First-principles data

Task: estimate the r²SCAN result for Ag2HfS3 in Cmce.
Answer: per-atom electron population of the occupied Ag(4d) states 9.8, DOS-weighted average of E − E_VBM over occupied Ag 4d states -3.54 eV, per-atom electron population of the occupied Hf(5d) states 2.6, per-atom electron population of the occupied S(3p) states 4.8 and DOS-weighted average of E − E_VBM over occupied S 3p states -3.13 eV